Calculated properties

crystal, symmetry, case, method, remark, result
wurtzite AlN, P63mc, "Be on Al's site next to Mg on Al's site, charge 0, spin 1, about C1 symmetry, nucleus: Al with 4 N at 1.87 to 1.90 Å, 1.88 Å from the atom with the most spin", r2SCAN on HSE06 geometries, -, e²qQ/h of ²⁷Al 4.50 MHz; Voronoi spin population of the atom -0.003 electrons
additional F atom in a-W36Si14N50, -, mean over cells, r2SCAN on a learned potential's geometries, "a learned potential made the glass; too high, as those sites weren't relaxed in DFT", "median site-energy offset above the most stable site, excluding it 3.40 eV"
"Sr,Nb co-doped antipolar orthorhombic Pbca HfO2 with 6.25% Sr and 12.5% Nb on the cation sites", -, "stress-free, one quasi-random Hf26Nb4Sr2O64 cell", r2SCAN, not checked against measurements, "short lattice constant of the pseudocubic cell 5.024 Å; pseudocubic lattice parameter b_pc, with a_pc ≤ b_pc ≤ c_pc 5.086 Å; largest pseudocubic lattice parameter 5.248 Å"
β-Si3N4, "P63/m, No. 176", "Ti atom occupying a Si lattice site neighboring a Si antisite on the N site, in its lowest form at each charge", DD-r2SCAN, the spin is unsure; not checked against measurements, "trace of the relaxation volume tensor for q = +2, E_F at the VBM 3.2 Å3; V_rel (q = +2, E_F = CBM) 7.7 Å3"
a single Pt adatom at an A step (with a square microfacet) of Ti(0001), -, -, r2SCAN+rVV10, -, energy at the lower step edge relative to the terrace -0.817 eV
amorphous In-Ga-Zn oxide (In:Ga:Zn = 1:1:4), -, "O atom (bonded to 1 Ga and 3 Zn; 3.98 Å from the defect) at interstitial H (charge +1; as a hydroxyl; nearest metals Zn at 2.4 Å, Ga at 2.4 Å, Zn at 2.6 Å, In at 2.7 Å and Ga at 3.3 Å)", HSE06 on r2SCAN geometries, "such values missed their lab check; a learned potential made the glass; includes a lasting rearrangement of the glass; the sign means little, as η is near 1", ¹⁷O C_Q 1.84 MHz
the reaction Si3H8* → SiH3SiH2SiH2* + H* on Si-terminated C54-TiSi2(111) precovered with 1.7 C6H6 per nm², -, 1.82 nm² cell, harmonic transition-state theory on r2SCAN+rVV10//rev-vdW-DF2, "the same calculation in rev-vdW-DF2 missed its lab check on clean surfaces' barriers; an adsorbed state may be short-lived; the saddle is mainly another motion than the bond's breaking; may be too fast, as any rise to the separated fragments isn't counted", "lg(k_rev/s⁻¹) at 300 °C, site-normalised, unit coverages 8.4"
O vacancy with added S near the amorphous SiO2/amorphous InGaZnO4 interface, -, 0.7 Å into the amorphous InGaZnO4 from interface 2, TASK, one site in one model; a metastable level in HSE06; the same calculation in HSE06 missed its lab check, +2/+1 trap level above the valence band edge of amorphous InGaZnO4 1.38 eV
transition state of the gas-phase protolysis Pt(CH3)(cod)Cl + HCl → Pt(cod)Cl2 + CH4, -, "singlet path; cod: 1,5-cyclooctadiene", ωB97X-D3(BJ), -, imaginary-mode wavenumber (magnitude) 897 cm⁻¹; Pt···H separation in the additional bonding contact between the reactants 1.94 Å; Mayer bond order of the additional Pt–H bond between the two reactants 0.13; Hirshfeld charge of the first reactant fragment 0.37 e
adsorbed I atom on the Si-terminated NiSi2(111) surface precovered with 8.7 Cl atoms/nm², -, 1.15 nm² cell, rev-vdW-DF2, "this method missed its lab check on clean surfaces; the surface itself rearranges; the layer rearranges into a higher form than its reference, and a lower one may exist", "surface binding energy of the adsorbate, E_b (negative if bound) -1.23 eV; change in adsorbate binding energy from the clean surface (positive = weakened, negative = strengthened) 1.29 eV"
hydroxylated α-Al2O3(0001) (15.3 bridging OH/nm²), -, "C atom (bonded to 3 H and Al; C-Al 2.03 Å) of intact adsorbed Al2Me6, coverage 0.73 per nm²", r2SCAN on r2SCAN+rVV10 geometries, "partly dissociated, with a bond stretched by over 18%", "Bader effective charge of carbon in the ground state -0.78 e; q_Bader(C) with the core hole (hole charge included) -1.45 e; ΔN_Bader of the adsorbate (core-hole state minus ground state, overestimates charge transfer) 0.08"
pristine monoclinic HfO2(001), -, "surface Hf atom (bonded to 4 O and 2 H; 0.9 Å below the adsorbate-free surface's top heavy atom) beside reacted SiH3(NiPr2) (split into C6H16NSi (on Hf and O) and H (on Hf)), coverage 0.95 per nm²", r2SCAN ΔSCF on r2SCAN+rVV10 geometries, "its lab check passed, but had no case like this; the surface is metastable, as it has a lower form; other products may be lower; less sure for a transition metal in a compound", Hf 4f7/2 CLS relative to the substrate component -0.15 eV; Hf 4f7/2 BE shift from the substrate line (initial-state part only) -0.21 eV; final-state contribution to the Hf 4f7/2 core-level shift relative to the substrate peak 0.06 eV
an extra In atom in amorphous Ti37Al27C36, -, "relaxed from the largest voids, mean over sites", PBEsol on r2SCAN geometries, "not checked against measurements; a learned potential made the glass; an estimate, as the glass settled further at some sites", formation energy in the In-rich limit (bulk In reference) 1.11 eV
Ruddlesden-Popper-type Sr4Ti3O10, -, "(001) film clamped to the lattice of LaNiO3, space group Cmce, the ideal Ruddlesden-Popper cell's axes a ≤ b, single domain at 0 K and fixed strain", LDA, the same calculation in r2SCAN+rVV10 missed its lab check; the Ruddlesden-Popper cell can't hold tilts that may lower it, out-of-plane ε_r between E = −1 and +1 MV/cm 47.8; induced polarization along the film normal at E = 1 MV/cm 4.15 μC cm⁻²; stored energy density at an out-of-plane field of 1 MV/cm 2.06 J/cm³
Ga2O3 (amorphous), -, "one triplet O2 molecule, at one cell's bottleneck, in a ring of 5 Ga and 5 O atoms, centred 1.66 Å from the nearest atom of the undisturbed glass, closest contact O to Ga 2.28 Å", transition-state theory on r2SCAN+rVV10, not checked against measurements; a learned potential made the glass; bonds of the glass change; the search can miss sites where the gas takes an electron or reacts; a lower path may be missing; uncertain by an order of magnitude or more; a real film may be far more permeable, base-10 logarithm of the gas permeability of that cell in mol/(m·s·Pa) at 25 °C in the dilute limit -66.0; base-10 logarithm of the gas permeability of that cell in mol/(m·s·Pa) at 200 °C in the dilute limit -47.4; base-10 logarithm of the gas permeability of that cell in mol/(m·s·Pa) at 400 °C in the dilute limit -37.9
monoclinic-phase HfO2(010) capacitor with W(110) electrodes and 5.6 excess O atoms per nm², -, W atom (bonded to 1 O at 1.99 Å and 10 W at 2.64 to 3.28 Å; 2.3 Å from the defect's centre; in the electrode's outer plane) at an O vacancy (1.8 Å into the monoclinic HfO2(010) from the electrode's outer plane) in a stack, r2SCAN ΔSCF, atoms' shifts narrowly missed their lab check; one small model of the interface, XPS binding-energy shift of W 4f from the same atom's defect-free value -0.30 eV
α-cristobalite SiO2(101) with a single-silanol density of 4.9 nm⁻², -, "band of the bend of OH bonded to Si (mixed with the Si-O stretch of OH bonded to Si; the higher in wavenumber of 2 such; one mode per cell) at the reacting site after the step O-SiMe3* + ZrCl4 → O-ZrCl3* + SiMe3Cl (earlier: SiMe3(NMe2) binds at O-H and loses NMe2 as HNMe2), 1.6 nm² cell", PBEsol, such values missed their lab check in r2SCAN+rVV10; the product may have lower forms, harmonic vibrational wavenumber ν̃ 908 cm⁻¹
addition reaction WO2Cl2 + HCOOH → WO(HCOO)(OH)Cl2 in the gas phase, -, -, ωB97X-D3(BJ), -, "Hirshfeld charge of W in the first reactant 0.78 e; bond distance d(H–O) (reactant 2, reacting bond) 0.97 Å; H–O Mayer bond order in the second reactant (reacting bond) 0.95"
"amorphous multicomponent oxide with In, Ga and Zn cations in a mole ratio of 1:1:2", -, "Zn atom (with a share of the trapped electrons; neighbours O at 1.94, 2.05 and 2.23 Å; nearest metal In at 2.68 Å; 1.95 Å from the defect) at an O vacancy with one H 4.8 Å away (charge -1; as H on metal; the missing O was bonded to 1 In and 2 Zn; the metals nearest to the vacant site are In at 1.4 Å, Zn at 2.0 Å, Zn at 2.5 Å, Zn at 3.1 Å and Zn at 3.3 Å)", HSE06 on r2SCAN geometries, "such values missed their lab check; a learned potential made the glass; metals trap two of the electrons, and in HSE06 such forms are almost never as stable as charge +1", ⁶⁷Zn quadrupole coupling C_Q (eQV_zz/h) 27.4 MHz; electric field gradient asymmetry parameter 0.75
the reaction Co(cyclo[CCHCHCHCH])(CO)2* → Co(CO)2* + cyclo[CCHCHCHCH]* on Al/Co-terminated CoAl(110), -, -, harmonic transition-state theory on r2SCAN+rVV10//rev-vdW-DF2, "the same calculation in rev-vdW-DF2 missed its lab check on barriers; a ligand is bound by another atom than usual; the energy of spin polarization is rev-vdW-DF2's; no saddle, and the path may rise further; the slab's lower magnetic state isn't used", "lg(k_rev/s⁻¹) at 300 °C, site-normalised, unit coverages 6.9"
"amorphous multicomponent oxide with In, Ga and Zn cations in a mole ratio of 1:3:6", -, "Zn atom (bonded to 5 O; 3.84 Å from the defect) at interstitial H (charge -1; as H on metal; nearest metals In at 1.8 Å, Zn at 1.9 Å, Zn at 2.5 Å, Zn at 3.0 Å and Zn at 3.0 Å)", LAK on r2SCAN geometries, such values missed their lab check; a learned potential made the glass; usually not the lowest form at this charge, ⁶⁷Zn quadrupole coupling C_Q (eQV_zz/h) -6.7 MHz
reaction of aqueous HF2⁻ and NH4⁺ with Si(OSiH3)(SiH3)2-H that breaks its Si-H bond (a cluster representing the native oxide on silicon), -, "3 further explicit waters, etchant at 1 mol/L, its parts already together, associative path", LC-ωPBE-D3(BJ)/SMD//B3LYP-D4, this method missed its lab check, Gibbs free energy of activation ΔG‡ at 25 °C for the greatest climb from the reactants or any previously reached minimum 67.8 kJ mol⁻¹; log10 of the per-bond transition state theory rate in s⁻¹ at 25 °C with 1 M preformed etchant complex 0.9
bare Ru(0001), -, "C atom (bonded to 2 H and 2 C; one of 2 alike) of intact adsorbed BuSH, coverage 0.99 per nm²", RPBE ΔSCF on r2SCAN+rVV10 geometries, "not checked against measurements; at best metastable, as a reacted form is lower; the hole is probably overscreened in this small cell", "core-level C 1s binding-energy shift (relative to C bonded to 2 H and 2 C in gaseous BuSH, the lower in binding energy of 2 such, after adding the adsorbate-free surface's work function) -0.81 eV"
amorphous In-Ga-Zn oxide (In:Ga:Zn = 4:1:1), -, "O atom (bonded to 4 In; 2.72 Å from the defect) at an O vacancy holding one H (charge -1; as H on metal; the missing O was bonded to 3 In; nearest metals In at 1.4 Å, In at 2.2 Å, In at 2.6 Å, In at 3.6 Å and Ga at 3.8 Å)", HSE06 on r2SCAN geometries, "such values missed their lab check; a learned potential made the glass; metals trap two of the electrons, and in HSE06 such forms are almost never as stable as charge +1; includes a lasting rearrangement of the glass", ¹⁷O C_Q -2.53 MHz